Formula, Functional, Result
oxygen on a monolayer of Ir on Os on Ir(111) at +4% strain, "r2SCAN (our DFT code, free layers: 2, k points: 12, layers: 4)", "O adsorption energy at 1/4 ML coverage -1.87 eV; ΔE_ads(O, 1/4 → 1/2 ML) -1.27 eV"
"Al_Si at the a-Ti0.33Si0.67/Si contact (plane 2, site 1, 4 Si neighbours, sample 2)", "r2SCAN (our DFT code, unrelaxed)", E_seg (bulk → site) -0.21 eV; ΦBn shift 0.356 eV
"As for Si in plane 5 (site 1, with 4 Si as neighbours) at a contact of amorphous Ti0.50Si0.50 on Si, sample 11", DFT (r2SCAN), extra volume due to the impurity atom 2.31 Å³; energy change remaining after removal of the dopant 0.00067 eV; abs(ΔV) remaining after removal of the dopant 0.079 Å³
"Ge-site Al impurity in the a-Ti0.62(Si,Ge)0.38 contact layer on Si0.5Ge0.5 (sample 4, site 6, coordination shell: 7 Ti, 2 Si)", HSE06 + spin-orbit coupling, E_seg (bulk → site) -0.26 eV; ΦBn shift -0.03 eV
a Σ3(112) grain boundary in W with H in hole 3 and Si for its tight atom, "r2SCAN (our DFT code, on a learned potential's structure, mesh ang: 24, spin orbit: True)", mean segregation energy ΔE_seg per point defect -0.1 eV
O-covered Ir–Ru–Ir(111) surface under a strain of +1%, "BEEF-vdW (Quantum ESPRESSO, free layers: 2, layers: 4)", O adsorption energy at 1/4 ML coverage -1.39 eV; adsorption-induced work-function shift ΔΦ at θ = 1/4 ML 0.15 eV
"a Σ3(111) grain boundary in Cu with S for its roomy atom, in a 4-fold cell", DFT (r2SCAN), mean segregation energy ΔE_seg per point defect 0.0600 eV; interfacial energy of the grain boundary 0.0800 J m⁻²; excess volume ΔV/A 0.527 Å
"Bi hopping along Si³⁺-O-Si⁴⁺ at a Si(110)/SiO2 interface, model C (across 5: Si-O-Si 132°)", hybrid DFT (HSE06), final-state energy relative to the initial state of the hop 0.07 eV; activation barrier Ea for the diffusion jump 0.68 eV